Calculated properties

compound, case, functional, remark, result
interstitial O near the interface of amorphous ZrO2 on amorphous Al2O3, "1.2 Å into the amorphous Al2O3 from interface 2, bonded to 1 Al + 1 O + 1 Zr at charge 0, bonded to 2 Al + 1 Zr at charge -2", HISS, one site in one model; the defect moves or rebonds away from this site; not converged with the cell's size; its depth differs with its charge; the same calculation in HSE06 missed its lab check, 0/-2 CTL referenced to the VBM of amorphous ZrO2 2.68 eV
an O vacancy with added H near the interface of amorphous ZrO2 on amorphous SiO2, 0.3 Å into the amorphous ZrO2 from interface 1, r2SCAN meta-GGA, one site in one model; a metastable level in HSE06; the glass itself may hold the carrier; the same calculation in HSE06 missed its lab check, +1/0 CTL referenced to the VBM of amorphous ZrO2 3.75 eV